DFT results

Calculations on an O atom (bonded to C and Al, and to Hf of the surface) of intact adsorbed AlMe2(OiPr) on HfO2(-111) (monoclinic, fluorinated, F coverage 18.3 nm⁻²) (0.76 nm⁻² coverage) with PBEsol ΔSCF on r²SCAN+rVV10 geometries (remark: not checked against measurements; the surface is metastable, as it has a lower form; a bond of the surface opens) yield a ΔEB(O 1s) relative to gas-phase Al(CH3)2(OiPr) (O bonded to C and Al) of 2.31 eV.